First-principles data

Hf<sub>2</sub>N<sub>4</sub>TiZr [P2/m] by LAK => mean atomic volume 11.5 Å3/atom
CdS<sub>2</sub>Sn [R-3m] by MACE-MPA-0 (machine-learned potential) => mean atomic volume 22.9 Å3/atom
HfZrTiSiO8 [P2], -2% biaxial strain in the (100) plane by DFT-r2SCAN => mean atomic volume 11.7 Å3/atom
InAlPAs [R3m] by GFN1-xTB (tight binding) => mean atomic volume 23.6 Å3/atom
IrCo5 [C2/m] by DFT-PBEsol => mean atomic volume 11.1 Å3/atom
Co<sub>4</sub>NiSi<sub>10</sub> [Immm], at 8 GPa by GFN1-xTB (tight binding) => mean atomic volume 13.2 Å3/atom
CO<sub>6</sub>Si<sub>2</sub> [C2] by PBE+rVV10L => mean atomic volume 10.5 Å3/atom
MoTi [C2/m] by DFT (LDA) => mean atomic volume 15.2 Å3/atom